Calculated properties

Formula & Case & Theory & Remark & Harmonic normal-mode frequency [cm^-1] \\
\hline
(101)-oriented α-cristobalite SiO2 with 2.4 O–TMS and 2.4 OH surface groups per 100 Å² & loss peak (mostly the antisymmetric C-H stretch of CH3 bonded to Si) in the infrared difference spectrum (after less before, reacting groups only, field normal to the surface, 20 cm-1 line width) of the step O-H* + SiMe3(NMe2) → O-SiMe3* + HNMe2, slab model with a cell area of 1.6 nm² & r2SCAN+rVV10 & such values missed their lab check in r2SCAN+rVV10; one of several forms of this termination; the product may have lower forms & 3070 \\